Simulation summary

## clean (0001) surface of ruthenium, RuO4 adsorbed on a full inhibitor layer of butanal (bound by butanal → C4H7O* + ½ H2; 3.8 per nm²), 1.57 nm² cell
rev-vdW-DF2//r2SCAN+rVV10 results
remark: not checked against measurements; it binds more strongly between the inhibitors; the adsorbed precursor is ionized, so this holds only at about one per cell
molecular adsorption energy (negative if bound): -0.91 eV